Crystal & Symmetry & Functional & Elastic stiffness constant C11 [GPa] & Elastic stiffness constant C12 [GPa] & Elastic stiffness constant C13 [GPa] & Elastic stiffness constant C33 [GPa] & Elastic stiffness constant C44 [GPa] & Elastic stiffness constant C14 [GPa] \\
\hline
V2NbC2 & No. 166 & r2SCAN & 479 & 113 & 142 & 432 & 91.9 & -21.7 \\